Calculated properties

- clean Cu(111) compared with amorphous SiO2 with an OH density of 4.1 nm⁻², initial uptake of tetrakis(dimethylamido)hafnium after the inhibitor 2,2,6,6-tetramethyl-3,5-heptanedione (enol) (100 Pa; a full layer wherever it stays), precursor at 10 Pa: transition-state theory on optB88-vdW//r2SCAN+rVV10 (no better than guessing on published processes) (remark: r2SCAN+rVV10 missed its lab check on sticking probabilities; first steps on ideal surfaces, not a film's selectivity; one patch of a glass that a learned potential made; the limits are for a further step that takes 1 s or no time; the slab has a lower form; this approach missed its lab check on selectivity; uptake on Cu(111) may be too high; uptake on SiO2 is rough) lower limit of the common logarithm of the Cu(111)-to-SiO2 uptake-rate ratio at 250 °C 2.1, upper estimate of log10 of the uptake rate on Cu(111) relative to SiO2 at 250 °C 10.6